1. rhombohedral Ba2AuO2Br (space group R-3m), neutral Br vacancy, 24-atom cell, from the pure elements: HSE06 defect formation energy 4.32 eV
2. orthorhombic Zr5TiZn6 (space group Cmmm), neutral Zr vacancy (site 3 of 3), 36-atom cell, from the pure elements: PBEsol defect formation energy 2.05 eV
3. rhombohedral TlCrC2O6 (space group R-3), neutral O vacancy, 30-atom cell, from the pure elements: r2SCAN defect formation energy 4.50 eV
4. tetragonal ordered Sr0.75Ca0.25Ag (space group P4/mmm), neutral Sr vacancy (site 2 of 3), 32-atom cell, from the pure elements: SCAN+rVV10 (remark: doubtful: it includes the strain energy of another functional's geometry) defect formation energy 1.66 eV
5. tetragonal Ti3Nb2CN4 (space group I4mm), neutral Ti antisite on the Nb site (next to 1 C and 5 N), 50-atom cell, from the pure elements: r2SCAN defect formation energy -1.57 eV
6. monoclinic In8N3P2As3 (space group Pm), neutral P vacancy (site 2 of 2), 32-atom cell, from the pure elements: MACE-MPA-0 (machine-learned potential) defect formation energy 1.17 eV
7. TiCrAl6 (space group P4/mmm), neutral Cr-on-Al antisite (next to 8 Al, 2 Cr and 2 Ti), 32-atom cell, from the pure elements: PBEsol defect formation energy 1.39 eV
8. orthorhombic ZrPd2Si2 (space group Cmc21), neutral Si vacancy (5-fold site), 30-atom cell, from the pure elements: HSE06 (remark: doubtful: it includes the strain energy of another functional's geometry) defect formation energy 2.22 eV